The (20-1) surface plane of Ti5S8 (C2/m, monoclinic) (outermost layer 4 S, subsurface 4 Ti) was studied in r²SCAN, where its work function equals 5.6 eV.

The (101) surface plane of AlPt2Ti2Sb (I-42d, tetragonal) (outermost layer TiSb, subsurface Pt, from the bulk band edges) was studied in HSE, where its electron affinity equals 3.3 eV.

Within r²SCAN, the (110) surface plane of fluorite-type Ga2Pt (outermost layer Ga2Pt, subsurface Ga2Pt) is found to have a surface energy of 1.1 J/m².

The (210) surface plane of TiZrBa2O6 (Fm-3m, cubic) (outermost layer half a plane of Ba2O2, subsurface ZrTiO4) was studied in r²SCAN, where its surface energy equals 1.3 J/m².

Within r²SCAN, the (110) surface of K3ZnH5 (I4/mcm) (ending in half a plane of K2H2 over K) is found to have a filled surface states above valence top of 0.26 eV, an empty surface states below conduction bottom of 0.56 eV and a tensile surface stress averaged over directions of -0.1 N/m.

Within HSE, a disordered solid solution of TaxNb1−xON (x = 0.5) (P21/c, monoclinic) is found to have a calculated band gap of 2.9 eV.

Within r2SCAN with HSE06 band edges, O vacancy in Ag2W2O7 (P-1) (site 2i at 0.17 0.51 0.7, in equilibrium with the phases into which the crystal would decompose) (remark: further charges may be stable) is found to have a formation energy with Fermi level in mid gap of 2.49 eV.

Within r2SCAN with HSE06 band edges, Se_Sb in Cu3SbSe3 (Pnma, orthorhombic) (under the most favorable growth conditions for the defect) is found to have a formation energy with Fermi level at valence band top (charge +1) of 1.30 eV and a formation energy with Fermi level at valence band top (charge -1) of 2.00 eV.

Within HSE, the (001) surface plane of C4H16Ga2MnN4S4 (C2/c, monoclinic) (outermost layer half a plane of S, subsurface 2 H, from the bulk band edges) is found to have an ionization energy of 6.6 eV.

Sn_Zn in SnZnAsP (I212121, orthorhombic) was studied in HSE, where its transition level above valence band (+2/+1) equals 1.11 eV, its transition level below conduction band (+2/+1) equals 0.02 eV, its transition level above valence band (+1/0) equals 1.14 eV and its transition level below conduction band (+1/0) equals 0.00 eV.

In_Cd in ZnCdSe2 (P3m1, trigonal) (under the most favorable growth conditions for the defect) was studied in r2SCAN+rVV10 with HSE06 band edges, where its formation energy with Fermi level in mid gap equals -0.29 eV.

Within HSE, C on N's site next to Sc on Al's site in wurtzite AlN (P63mc) (remark: shallow levels aren't counted) is found to have a lowest stable charge of -1 e.

Within HSE, H_i in magnesium tetraphosphide (MgP4) (P21/c, monoclinic) (remark: further charges may be stable) is found to have a transition level above valence band (+1/-1) of 1.14 eV and a transition level below conduction band (+1/-1) of 0.07 eV.

Within r2SCAN with HSE06 band edges, Nb_W in delta-tungsten trioxide (site multiplicity 2, Wyckoff letter i, coordinates 0.25, 0.52, 0.22) is found to have a unpaired electrons (charge +2) of 1, a unpaired electrons (charge +1) of 0.00 and a unpaired electrons (charge -1) of 0.00.

Within r2SCAN+rVV10 with HSE06 band edges, V_Rb in Ti2RbBr9 (P2/c, monoclinic) (host decomposition products as atomic reservoirs) (remark: further charges may be stable) is found to have a formation energy with Fermi level in mid gap of 1.03 eV.

Within HSE, V_Se in Ge4Se9 (Pca21, orthorhombic) (4a position with (x, y, z) = (0.15, 0.3, 0.09)) (remark: further charges may be stable) is found to have an emission width at 300 K (hole capture at charge -1) of 0.46 eV.

The (10-10) surface plane of VMg2O3 (P-3m1, trigonal) (outermost layer MgO, subsurface VO, from the bulk band edges) was studied in r2SCAN+U, where its ionization energy equals 4.1 eV.

Within r2SCAN+rVV10, the (101) surface plane of USb2O6 (C2/m, monoclinic) (outermost layer O (out of SbO2), subsurface O, SbO (out of SbO2) and U) is found to have a calculated gap at face of 1.42 eV.

Nb on Cu's site in Cu3NbSe2S2 (Cmm2) (site 2a at 0 0 0) was studied in HSE, where its transition level above valence band (+1/0) equals 1.02 eV, its transition level below conduction band (+1/0) equals 1.29 eV, its transition level above valence band (0/-1) equals 1.92 eV and its transition level below conduction band (0/-1) equals 0.40 eV.

N on O's site in Bi2O3 (P21/c) (site 4e at 0.22 0.05 0.34, in the growth that favours it most) was studied in r2SCAN with HSE06 band edges (remark: further charges may be stable), where its formation energy with Fermi level in mid gap equals 2.60 eV.

Within r²SCAN, the (110) surface plane of ScCu2O4 (I41/a, tetragonal) (outermost layer O, subsurface 2 Cu) is found to have a work function of 5.8 eV.

The (001) surface plane of IrNb (Pmma, orthorhombic) (outermost layer Ir, subsurface 2 Nb) was studied in r²SCAN, where its outer atoms move out from slab middle (Ir) equals -0.23 Å.

The (010) surface of Ag2CdZn3Ga2S8 (P1) (ending in CdZnS2 over GaS, from the bulk band edges) was studied in r²SCAN, where its ionization energy equals 6.2 eV.

The (010) surface plane of rammelsbergite (nickel diarsenide) (outermost layer As, subsurface Ni) was studied in r²SCAN, where its surface energy equals 1.1 J/m².

The (101) surface plane of Bi2Mn2Ba (I4/mmm, tetragonal) (outermost layer half a plane of Ba, subsurface Mn) was studied in r2SCAN+rVV10, where its tensile surface stress averaged over directions equals -0.2 N/m.

Within r²SCAN, the (100) surface of YNiSi2 (Cmcm) (ending in YNiSi2 over YNiSi2) is found to have an outer atoms move out from slab middle (Y) of -0.07 Å, an outer atoms move out from slab middle (Ni) of -0.05 Å and an outer atoms move out from slab middle (Si) of 0.10 Å.

Within HSE, C_P-V_In in ZB indium phosphide (remark: C_P–v_In can rearrange into a lower defect; v_In can rearrange into a lower defect) is found to have a binding energy (positive if they attract) (C_P(-1) + v_In(-2) → C_P–v_In(-3)) of -0.26 eV.

The (110) surface of NdOs4B4 (P42/n) (ending in Nd over B, Os and B and, on the other side, ending in B over Os) was studied in r²SCAN, where its mean surface energy equals 2.33 J/m² and its mean tensile surface stress averaged over directions equals -0.4 N/m.

Se_P in SnBa3P3 (P21/c, monoclinic) (4e site at (0.26, 0.7, 0.87), most favorable growth conditions for the defect) was studied in r2SCAN+rVV10 with HSE06 band edges, where its formation energy with Fermi level in mid gap equals 1.15 eV.

Within r2SCAN with HSE06 band edges, V on Ca's site in Sr3CaO4 (Cmmm) is found to have a transition level above valence band (+3/+2) of 1.79 eV, a transition level below conduction band (+3/+2) of 3.02 eV, a transition level above valence band (+2/+1) of 2.51 eV, a transition level below conduction band (+2/+1) of 2.30 eV, a transition level above valence band (+1/0) of 2.99 eV and a transition level below conduction band (+1/0) of 1.82 eV.

Within r²SCAN, Mo15S19 (P63/m, hexagonal) is found to have a nearest neighbours (Mo–S) of 2.40 Å.

Within HSE, interstitial H in Y3CuGeSe7 (P63) is found to have a transition level above valence band (+1/-1) of 1.12 eV and a transition level below conduction band (+1/-1) of 0.94 eV.